compound, case, theory, remark, result
methylated a-SiO₂ (SiOCH model) with 2.8 Si-CH₃ and 1.4 OH per nm², "reaction C6H15Si* + H2 → C6H16Si + H* at a full inhibitor layer of butyl(dimethylamino)dimethylsilane (bound by SiMe2(nBu)(NMe2) + H* → SiC6H15* + C2H7N; 0.7 per nm²), lateral cell area 1.45 nm², under 10 Pa of gas", transition-state theory on HSE06-D3(BJ)//r2SCAN+rVV10, r2SCAN+rVV10 missed its lab check on layers' densities and losses; one patch of a glass that a learned potential made; the slab may have a lower form, "log₁₀ of the net reaction rate per surface site (s⁻¹) at 150 °C, side reactions ignored -28.4; log₁₀ of the net reaction rate per surface site (s⁻¹) at 250 °C, side reactions ignored -22.5; log₁₀ of the net reaction rate per surface site (s⁻¹) at 350 °C, side reactions ignored -18.5; log₁₀ of the net reaction rate per surface site (s⁻¹) at 450 °C, side reactions ignored -15.6"
a-Ta₂O₅ (4.7 OH/nm²), "reaction O-H* + hexyne → O-(hexyne·H)* (hexyne = 3-hexyne), lateral cell area 1.27 nm², under 10 Pa of gas", transition-state theory on r2SCAN+rVV10, this method missed its lab check on sticking probabilities; a lower path may exist; one patch of a glass that a learned potential made; the saddle may be that of another motion; the slab has a lower form, "log₁₀ of the net reaction rate per surface site (s⁻¹) at 150 °C, side reactions ignored -7.5; log₁₀ of the net reaction rate per surface site (s⁻¹) at 250 °C, side reactions ignored -6.3; log₁₀ of the net reaction rate per surface site (s⁻¹) at 350 °C, side reactions ignored -5.5; log₁₀ of the net reaction rate per surface site (s⁻¹) at 450 °C, side reactions ignored -4.9"
a-HfO₂ (6.7 OH/nm²), "reaction O-H* + Hf(NEtMe)4 → O-Hf(NEtMe)3* + HNEtMe (Hf(NEtMe)4 = tetrakis(ethylmethylamido)hafnium) at a full inhibitor layer of trimethoxy(propyl)silane (bound by Si(nPr)(OMe)3 + H* → SiC5H13O2* + CH4O; 2.5 per nm²), lateral cell area 1.19 nm², under 10 Pa of gas", transition-state theory on optB88-vdW//r2SCAN+rVV10, "not checked against measurements; from a constrained structure, not a true saddle; one patch of a glass that a learned potential made; the final products' energy is unknown; with estimated vibrations", "log₁₀ of the net reaction rate per surface site (s⁻¹) at 150 °C, side reactions ignored -42.1; log₁₀ of the net reaction rate per surface site (s⁻¹) at 250 °C, side reactions ignored -35.4; log₁₀ of the net reaction rate per surface site (s⁻¹) at 350 °C, side reactions ignored -30.9"
clean (111) surface of copper, "reaction AlMe2(OiPr) → C5H12AlO* + H* (by C-H scission; AlMe2(OiPr) = isopropoxodimethylaluminium) at a full inhibitor layer of acetic acid (bound by AcOH → C2H3O2* + ½ H2; 6.7 per nm²), lateral cell area 1.48 nm², under 10 Pa of gas", transition-state theory on optB88-vdW//r2SCAN+rVV10, "not checked against measurements; assumes that the H is carried off; the inhibitors move aside, over an unknown barrier; with estimated vibrations", "log₁₀ of the net reaction rate per surface site (s⁻¹) at 150 °C, side reactions ignored -15.3; log₁₀ of the net reaction rate per surface site (s⁻¹) at 250 °C, side reactions ignored -12.7; log₁₀ of the net reaction rate per surface site (s⁻¹) at 350 °C, side reactions ignored -10.8"
"TiN(111), with a full layer of O in the places of the next N, and H on one O in three", "reaction O-H* + MoOCl4 → O-MoOCl3* + HCl, 0.93 nm² cell, gas at 10 Pa", transition-state theory on optB88-vdW//r2SCAN+rVV10, r2SCAN+rVV10 missed its lab check on sticking probabilities; a lower path may exist; includes a rearrangement of the surface; with estimated vibrations, "log₁₀ of the net reaction rate per surface site (s⁻¹) at 150 °C, side reactions ignored 4.2; log₁₀ of the net reaction rate per surface site (s⁻¹) at 250 °C, side reactions ignored 4.2; log₁₀ of the net reaction rate per surface site (s⁻¹) at 350 °C, side reactions ignored 4.1; log₁₀ of the net reaction rate per surface site (s⁻¹) at 450 °C, side reactions ignored 4.1"
amorphous Si3N4 with 4.3 NH2 and 4.3 NH per nm², "reaction N-H* + AlHMe2 → N-AlHMe* + CH4 (AlHMe2 = hydridodimethylaluminium), 1.16 nm² cell, gas at 10 Pa", transition-state theory on r2SCAN+rVV10, this method missed its lab check on sticking probabilities; a higher saddle may lie on the way; its edge-sharing tetrahedra may be unusually reactive; one patch of a glass that a learned potential made; the slab has a lower form; with estimated vibrations, "log₁₀ of the net reaction rate per surface site (s⁻¹) at 150 °C, side reactions ignored 0.3; log₁₀ of the net reaction rate per surface site (s⁻¹) at 250 °C, side reactions ignored 2.7; log₁₀ of the net reaction rate per surface site (s⁻¹) at 350 °C, side reactions ignored 3.8; log₁₀ of the net reaction rate per surface site (s⁻¹) at 450 °C, side reactions ignored 3.3"
clean (0001) surface of ruthenium, "reaction [C6H15O3Si]* + HfCl4 → Cl* + [C6H15O3Si]HfCl3* at a full inhibitor layer of trimethoxy(propyl)silane (bound by Si(nPr)(OMe)3 → SiC6H15O3* + ½ H2; 1.9 per nm²), lateral cell area 1.57 nm², under 10 Pa of gas", transition-state theory on optB88-vdW//r2SCAN+rVV10, "not checked against measurements; from a constrained structure, not a true saddle; other bonds change too; the product can fall back, so it assumes a further step that takes 1 s; with estimated vibrations", "log₁₀ of the net reaction rate per surface site (s⁻¹) at 150 °C, side reactions ignored -3.8; log₁₀ of the net reaction rate per surface site (s⁻¹) at 250 °C, side reactions ignored -5.6; log₁₀ of the net reaction rate per surface site (s⁻¹) at 350 °C, side reactions ignored -6.8"
bare W(110), "reaction [C4H10O3Si]H* + MoCl5 → [C4H10O3Si]MoCl4* + HCl at a full inhibitor layer of butyltrihydroxysilane (bound by Si(nBu)(OH)3 → SiC4H11O3* + ½ H2; 5.4 per nm²), less one molecule per cell,, 1.48 nm² cell, gas at 10 Pa", transition-state theory on optB88-vdW//r2SCAN+rVV10, "not checked against measurements; an unconfirmed saddle; each molecule is taken to wait as the bound ion; the adsorbed precursor is ionized, so this holds only at about one per cell; the reference layer relaxed to a lower form; the separated products may be too high; with estimated vibrations", "log₁₀ of the net reaction rate per surface site (s⁻¹) at 250 °C, side reactions ignored -0.7; log₁₀ of the net reaction rate per surface site (s⁻¹) at 400 °C, side reactions ignored 2.0; log₁₀ of the net reaction rate per surface site (s⁻¹) at 550 °C, side reactions ignored 3.5"
bare C54-TiSi2(001), "reaction Hf(NMe2)4 → C8H23HfN4* + H* (by C-H scission; Hf(NMe2)4 = tetrakis(dimethylamido)hafnium) at a full inhibitor layer of butanal (bound by butanal → C4H7O* + H*; 3.8 per nm²), 1.57 nm² cell, gas at 10 Pa", transition-state theory on optB88-vdW//r2SCAN+rVV10, "not checked against measurements; a product has no bond to the surface, and might desorb; an unconfirmed saddle; assumes that the H is carried off; the inhibitors move aside, over an unknown barrier; the slab has a lower form; with estimated vibrations", "log₁₀ of the net reaction rate per surface site (s⁻¹) at 150 °C, side reactions ignored -4.7; log₁₀ of the net reaction rate per surface site (s⁻¹) at 250 °C, side reactions ignored -5.1; log₁₀ of the net reaction rate per surface site (s⁻¹) at 350 °C, side reactions ignored -5.5"
a-Al₂O₃ (7.2 OH/nm²), "reaction O-H* + Mo(MeCp)(CO)2(NO) → O-Mo(CO)2(NO)* + MeCpH (Mo(MeCp)(CO)2(NO) = dicarbonyl(methylcyclopentadienyl)(nitrosyl)molybdenum) at a full inhibitor layer of acetylacetone (enol) (bound by Hacac + OH* → C5H7O2* + H2O; 3.6 per nm²), lateral cell area 1.11 nm², under 10 Pa of gas", transition-state theory on rev-vdW-DF2//r2SCAN+rVV10, "not checked against measurements; a surface atom is drawn up, over an unknown barrier; an unconfirmed saddle; one patch of a glass that a learned potential made; the slab has a lower form; with estimated vibrations", "log₁₀ of the net reaction rate per surface site (s⁻¹) at 150 °C, side reactions ignored -29.4; log₁₀ of the net reaction rate per surface site (s⁻¹) at 250 °C, side reactions ignored -24.2; log₁₀ of the net reaction rate per surface site (s⁻¹) at 350 °C, side reactions ignored -20.7"
clean (111) surface of platinum, "reaction Mo(NtBu)2(NMe2)2 → Mo(NtBu)2(NMe2)* + NMe2* (Mo(NtBu)2(NMe2)2 = bis(tert-butylimido)bis(dimethylamido)molybdenum), lateral cell area 1.07 nm², under 10 Pa of gas", transition-state theory on r2SCAN+rVV10, "this method missed its lab check on sticking probabilities; its electronic state is in doubt; the product can fall back, so it assumes a further step that takes 1 s; the saddle may be that of another motion", "log₁₀ of the net reaction rate per surface site (s⁻¹) at 150 °C, side reactions ignored 3.3; log₁₀ of the net reaction rate per surface site (s⁻¹) at 250 °C, side reactions ignored 2.8; log₁₀ of the net reaction rate per surface site (s⁻¹) at 350 °C, side reactions ignored 2.5; log₁₀ of the net reaction rate per surface site (s⁻¹) at 450 °C, side reactions ignored 2.2"
bare Mo(110), "reaction TaCl5 → TaCl4* + Cl* at a full inhibitor layer of (dimethylamino)trimethylsilane (bound by SiMe3(NMe2) → SiC5H14N* + ½ H2; 2.0 per nm²), less one molecule per cell,, 1.54 nm² cell, gas at 10 Pa", transition-state theory on optB88-vdW//r2SCAN+rVV10, "not checked against measurements; the product can fall back, so it assumes a further step that takes 1 s; with estimated vibrations", "log₁₀ of the net reaction rate per surface site (s⁻¹) at 250 °C, side reactions ignored 0.3; log₁₀ of the net reaction rate per surface site (s⁻¹) at 400 °C, side reactions ignored 0.2; log₁₀ of the net reaction rate per surface site (s⁻¹) at 550 °C, side reactions ignored 0.2"
Si(110) surface with each topmost Si atom capped by one hydrogen atom, "reaction Si-H* + PH2(tBu) → Si-PH2* + isobutane (PH2(tBu) = (tert-butyl)phosphine), lateral cell area 1.25 nm², under 10 Pa of gas", transition-state theory on ωB97M-V//r2SCAN+rVV10, "r2SCAN+rVV10 missed its lab check on sticking probabilities; from a constrained structure, not a true saddle; with estimated vibrations", "log₁₀ of the net reaction rate per surface site (s⁻¹) at 150 °C, side reactions ignored -45.7; log₁₀ of the net reaction rate per surface site (s⁻¹) at 250 °C, side reactions ignored -37.0; log₁₀ of the net reaction rate per surface site (s⁻¹) at 350 °C, side reactions ignored -31.0; log₁₀ of the net reaction rate per surface site (s⁻¹) at 450 °C, side reactions ignored -26.7"